Calculated properties

[DFT (r2SCAN)] InGaZnO4 (amorphous), In atom (bonded to 6 O; to 5 O without the defect; 3.64 Å from the defect) at interstitial H (charge +1; as a hydroxyl; nearest metals Zn at 2.3 Å, Zn at 2.3 Å, Zn at 2.5 Å, In at 2.6 Å and Ga at 2.9 Å) (remark: not checked against measurements; a learned potential made the glass; without the cell's charged background, about 0.2 eV higher per unit of positive charge; with the core hole its sign may differ): initial-state In 1s binding-energy shift (relative to its element's mean in the defect-free film) = 0.41 eV, initial-state In 1s binding-energy shift (relative to the same atom without the defect) = 0.11 eV